r2SCAN+rVV10 predicts that HBr-adsorbed α-quartz SiO2(0001) (4.9 molecules/nm², initially bare with Si–O–Si termination) (1.44 nm² cell) (remark: a rebuilt layer, which a real surface needn't reach) has a mean QTAIM (Bader) atomic charge in the starting surface, surface O subsequently bonded to 1 added H of -1.67 e, a post-modification mean Bader charge of surface O bound to 1 added H of -1.47 e, a mean O–Si back-bond length before modification, for back bonds that stay intact, surface O bonded to 1 of the added H of 1.609 angstrom and a mean O–Si back-bond length after modification, intact back bonds of surface O bonded to 1 added H of 1.605 angstrom.